Computed values

## tetragonal AgMg$_2$InTe$_4$ (silver magnesium indium telluride) [I$\bar{4}$2m]
r²SCAN results
r2SCAN electronic dielectric constant: 6.67

## BaZr(BO3)2 [R-3c]
r²SCAN results
r2SCAN electronic dielectric constant: 3.28